First-principles data

Compound, Symmetry, System, Theory, Enthalpy of formation [eV atom⁻¹]
Mg3Zn3S4Se2, R3, 1 + 1 superlattice, PET-MAD-S 1.6 (machine-learned potential), -1.29
orthorhombic PbSnGeSi, Pmm2, 1 + 1 superlattice, GGA-PBEsol, 0.22